Simulation summary

LDA predicts that Ca₇PbO₄Po₄ (I4̄2m, No. 121) (remark: doubtful: it includes the strain energy of another functional's geometry) has an E_mix (ref. Pb₂OPo and Ca₂OPo, both P4/nmm) of 31.26 meV per atom.